Calculated properties

MnPtSb (space group F-43m); r²SCAN; rigidity modulus: 36 GPa; tensile modulus: 98 GPa
KInTe2 (space group No. 140); r²SCAN; rigidity modulus: 12 GPa; tensile modulus: 29 GPa
Bi4CdSe7 (space group No. 11); r²SCAN+rVV10; rigidity modulus: 18 GPa; tensile modulus: 48 GPa
Ti5Mo3 (space group No. 25); r²SCAN; rigidity modulus: 24 GPa; tensile modulus: 67 GPa
Cu2FeO4 (space group Imma); r²SCAN+U; rigidity modulus: 65 GPa; tensile modulus: 173 GPa
Ra2Mn2Bi2O (space group No. 194); r²SCAN+rVV10; rigidity modulus: 26 GPa; tensile modulus: 65 GPa
BaBS3 (space group No. 1); r²SCAN+rVV10; rigidity modulus: 13 GPa; tensile modulus: 34 GPa
LiGeBO4 (space group No. 82); r²SCAN; rigidity modulus: 63 GPa; tensile modulus: 156 GPa
TiTeSe (space group C2/m); r²SCAN+D4; rigidity modulus: 20 GPa; tensile modulus: 48 GPa
Cd5SeS4 (space group No. 82); r²SCAN+rVV10; rigidity modulus: 16 GPa; tensile modulus: 43 GPa
Ba3In2P4 (space group No. 15); r²SCAN; rigidity modulus: 23 GPa; tensile modulus: 59 GPa
Ag5Al2 (space group No. 15); r²SCAN; rigidity modulus: 32 GPa; tensile modulus: 88 GPa
ScTaN2 (space group No. 194); r²SCAN; rigidity modulus: 211.5 GPa; tensile modulus: 511 GPa
Ag2Au3Zn3 (space group No. 71); GGA-PBEsol; rigidity modulus: 28 GPa; tensile modulus: 78 GPa
MnGaO3F (space group No. 74); r²SCAN+U+rVV10; rigidity modulus: 100 GPa; tensile modulus: 260 GPa
HgSnS3 (space group No. 11); r²SCAN+rVV10; rigidity modulus: 20 GPa; tensile modulus: 52 GPa
Gd2Ni7 (space group No. 166); r²SCAN; rigidity modulus: 62 GPa; tensile modulus: 162 GPa
VCoB3 (space group Cmcm); r²SCAN; rigidity modulus: 223 GPa; tensile modulus: 539 GPa
CuMn2O6 (space group No. 162); r²SCAN+U; rigidity modulus: 76 GPa; tensile modulus: 198 GPa
ZnInAsSe (space group No. 160); r²SCAN+rVV10; rigidity modulus: 28 GPa; tensile modulus: 72 GPa
MgPd2Sb (space group No. 225); GGA-PBEsol; rigidity modulus: 33 GPa; tensile modulus: 91 GPa
Fe5Sn7 (space group No. 107); r²SCAN; rigidity modulus: 40 GPa; tensile modulus: 99 GPa
RbNaCoO3 (space group No. 15); r²SCAN+U; rigidity modulus: 32 GPa; tensile modulus: 82 GPa
NiRhGe (space group Pnma); r²SCAN+rVV10; rigidity modulus: 67 GPa; tensile modulus: 183 GPa
Sr4In2N (space group No. 141); r²SCAN; rigidity modulus: 26 GPa; tensile modulus: 62 GPa
Ba3Ag2 (space group No. 148); r²SCAN+rVV10; rigidity modulus: 7 GPa; tensile modulus: 18 GPa
AcNiZn2 (space group No. 62); r²SCAN; rigidity modulus: 20 GPa; tensile modulus: 55 GPa
Sr6Nb7O21 (space group No. 148); r²SCAN+rVV10; rigidity modulus: 101 GPa; tensile modulus: 260 GPa
Ga2GeSe (space group No. 122); r²SCAN; rigidity modulus: 36 GPa; tensile modulus: 89 GPa
TmCo2Ga3 (space group No. 63); r²SCAN; rigidity modulus: 55 GPa; tensile modulus: 142 GPa
Zn2V4O9 (space group No. 2); r²SCAN+U; rigidity modulus: 80 GPa; tensile modulus: 213 GPa
ScMg2Sn (space group No. 123); r²SCAN; rigidity modulus: 47 GPa; tensile modulus: 112 GPa